Calculations on Cs2Ge2Cl3I3 [P-4m2] with HSE06@PBE yield a computed band gap of 0.81 eV. With GFN1-xTB (tight binding), we obtain for MnP-type nickel monosilicide (+2% biaxial strain parallel to (001), zero out-of-plane strain) (remark: doubtful: it relaxed to a cell whose proportions differ from the given one's by over 8%) an energy relative to the unstrained cell of 7.312 meV/atom and a mean in-plane stress, positive in tension of 3.882 GPa.